Compound & Space group & Theory & m$_{e}$* [m0] \\
\hline
TiSiO4 & Pmn21 & DFT-PBE & 1.17 \\